Calculated properties

compound, case, method, remark, "Ga 2p3/2 binding energy (referenced to the vacuum level of the adsorbate-free surface, calibrated to one measured line) [eV]"
bare GaN(10-10), "surface Ga atom (bonded to 4 N, and to Al of the adsorbate; 1.1 Å below the adsorbate-free surface's top heavy atom) beside reacted AlMe2(OiPr) (split into C4H10AlO (on Ga and N) and CH3 (on Ga)), coverage 1.01 per nm²", PBEsol ΔSCF on r2SCAN+rVV10 geometries, "its lab check passed, but had no case like this; its calibration, in a metal, may not carry over; other products may be lower", 1121.66
"hydroxylated β-Ga2O3(010), with 5.8 terminal OH and 5.8 bridging OH per nm²", "surface Ga atom (bonded to 5 O, and to O of the adsorbate; 1.7 Å below the adsorbate-free surface's top heavy atom) beside the adsorbed product of the step O-H* + AlMe2(OiPr) → O-AlMe(OiPr)* + CH4, coverage 0.73 per nm²", r2SCAN ΔSCF on r2SCAN+rVV10 geometries, "its lab check passed, but had no case like this; its calibration, in a metal, may not carry over; the product may have lower forms", 1122.53